First-principles data

interstitial H in amorphous In-Sn-Zn oxide (In:Sn:Zn = 4:1:1), charge -1, with H bonded to In at 1.84 Å, In at 2.03 Å, and 2.45 Å from the nearest O by r²SCAN (remark: a learned potential made the glass; this method's wavenumbers just missed their lab check) → ω_max of H (harmonic) 1532 cm⁻¹, net Bader charge of H -0.44 e